First-principles data

According to r²SCAN+D3(BJ), WVS4 [Cm] has a DOS within ~0.2 eV of E_F of 0.430 states/eV per atom.
According to optPBE-vdW, the TaNb2W3 (110) surface [#123] (9.1 Å film) has a DOS within ~0.2 eV of E_F of 0.810 states/eV per atom.
At the PBEsol level, the (0001) surface of AgIn12Bi6 [R-3] (9.2 Å film) shows a DOS within ~0.2 eV of E_F of 0.436 states/eV per atom.
According to PBEsol, the (100) surface of Ta4Nb5 [I4/mmm] (4.9 Å film) (remark: doubtful) has a DOS within ~0.2 eV of E_F of 0.692 states/eV per atom.
At the MS-PBEl level, a 2D sheet of Mo2ReS5Te [#8] (2 layers) shows a DOS within ~0.2 eV of E_F of 0.410 states/eV per atom.
According to PBEsol, the (10-10) surface of CrIr5 [P-62m] (16.2 Å film) has a DOS within ~0.2 eV of E_F of 1.113 states/eV per atom.
At the r²SCAN+SOC level, the (100) surface of Nb4Ru5Ir [P-1] (8.9 Å film) shows a DOS within ~0.2 eV of E_F of 0.671 states/eV per atom.
At the r2SCAN level, the Ta2NbCo9 (0001) surface [#166] (18.5 Å film) shows a DOS within ~0.2 eV of E_F of 0.482 states/eV per atom, a spin polarization near E_F of -64.16 % and a largest atomic spin magnetic moment of 1.412 Bohr magnetons.
At the rVV10 level, a 2D sheet of FeTa2S6 [#12] (2 layers) shows a DOS within ~0.2 eV of E_F of 0.320 states/eV per atom, a spin polarization near E_F of -51.69 % and a largest atomic spin magnetic moment of 2.128 Bohr magnetons.
According to r2SCAN, the YPtP (11-20) surface [#187] (8.2 Å film) has a DOS within ~0.2 eV of E_F of 0.309 states/eV per atom.
At the HSE06 level, the AuAg3 (010) surface [#12] (8.6 Å film) shows a DOS within ~0.2 eV of E_F of 0.255 states/eV per atom.
According to LDA, AlNbC2 [#166] has a DOS within ~0.2 eV of E_F of 0.194 states/eV per atom and a Fermi velocity averaged over the Fermi surface of 6.606 10⁵ m/s.
At the r²SCAN+SOC level, the MgHfPtPd (110) surface [#216] (11.4 Å film) (remark: doubtful) shows a DOS within ~0.2 eV of E_F of 0.561 states/eV per atom.
According to r²SCAN+SOC, the Mg2Ga (10-10) surface [#189] (20.1 Å film) has a DOS within ~0.2 eV of E_F of 0.289 states/eV per atom.
At the LDA level, Y2Rh2Zn [#71] shows a DOS within ~0.2 eV of E_F of 0.525 states/eV per atom.
At the LDA level, alpha-Sn shows a DOS within ~0.2 eV of E_F of 0.078 states/eV per atom.
At the r2SCAN level, a (110) film of Pt4Pd5Zn4 (about 14 Å thick (on the ordered crystal's own axes), with Au for the outermost Pt) shows a DOS within ~0.2 eV of E_F of 0.454 states/eV per atom.
At the r2SCAN level, the RhNi2Zn3 (101) surface [#123] (8.3 Å film) shows a DOS within ~0.2 eV of E_F of 0.516 states/eV per atom.
According to PBEsol+SOC, the ZrNbMn2 (110) surface [#123] (4.3 Å film) has a DOS within ~0.2 eV of E_F of 1.332 states/eV per atom, a largest atomic spin magnetic moment of 1.863 Bohr magnetons and a max. abs. orbital moment on a single atom of 0.014 Bohr magnetons.
According to rev-vdW-DF2, PtSSe [#164] has a DOS within ~0.2 eV of E_F of 0.173 states/eV per atom.
At the PBEsol level, the Ti2VMoC4 (11-20) surface [#160] (4.5 Å film) shows a DOS within ~0.2 eV of E_F of 0.588 states/eV per atom.
At the r2SCAN level, the MgHf2Ir3 (101) surface [#123] (6.0 Å film) shows a DOS within ~0.2 eV of E_F of 0.588 states/eV per atom.
At the LDA level, the Pd3AgCu2 (10-10) surface [#164] (7.1 Å film) shows a DOS within ~0.2 eV of E_F of 0.688 states/eV per atom.
According to rev-vdW-DF2, ScZrRh2 [#225] has a DOS within ~0.2 eV of E_F of 0.796 states/eV per atom and a Fermi velocity averaged over the Fermi surface of 4.133 10⁵ m/s.
According to r2SCAN, a thin (100)-oriented layer of HfRhPtIn (about 8 Å thick, with Ga for the outermost In) has a DOS within ~0.2 eV of E_F of 0.500 states/eV per atom.
According to PBEsol, the V8Au (100) surface [#139] (8.9 Å film) has a DOS within ~0.2 eV of E_F of 1.102 states/eV per atom, a spin polarization near E_F of 3.85 % and a largest atomic spin magnetic moment of 1.145 Bohr magnetons.
According to PBEsol, BaTiRhP2 [#119] has a DOS within ~0.2 eV of E_F of 0.447 states/eV per atom.
At the PBEsol level, a thin (100)-oriented layer of Nb2In5 (about 10 Å thick, with Al for the outermost In) shows a DOS within ~0.2 eV of E_F of 0.831 states/eV per atom.
At the r2SCAN level, the ordered Zr0.5Ti0.5As (11-20) surface [#186] (7.4 Å film) shows a DOS within ~0.2 eV of E_F of 0.670 states/eV per atom.
At the PBEsol level, gamma-Ni shows a DOS within ~0.2 eV of E_F of 1.684 states/eV per atom, a Fermi velocity averaged over the Fermi surface of 2.801 10⁵ m/s, a spin polarization near E_F of -80.01 % and a largest atomic spin magnetic moment of 0.604 Bohr magnetons. In the lab, it shows an ordered moment of 0.6 μB (fcc, for Ni, 0 K, neutron diffraction).
At the HSE06 level, the Ag2Cu3 (100) surface [#129] (11.5 Å film) (remark: doubtful) shows a DOS within ~0.2 eV of E_F of 0.228 states/eV per atom.
According to v2-sregTM, Fe2CoPd3 [#123] has a DOS within ~0.2 eV of E_F of 0.713 states/eV per atom, a spin polarization near E_F of -64.09 % and a largest atomic spin magnetic moment of 3.020 Bohr magnetons.